unsupported 2-cation-layer Hf0.5Zr0.5O2 (111) slab cleaved from the centrosymmetric orthorhombic Pbcn phase, pristine surface, alternating planes of hafnium and zirconium, indexed using lattice parameters 4.9, 5.7 and 5.2 Å by r2SCAN+rVV10 (remark: not checked against measurements; it may have no barrier to the lower form; only metastable) -> surface excess stress parallel to the cell edge of length 7.18 Å (positive values indicate tension) 2.77 N/m, surface stress component perpendicular to the 7.18 Å axis (positive in tension) 2.54 N/m, absolute off-diagonal component of the surface stress tensor, with one axis along the 7.18 Å cell edge 1.27 N/m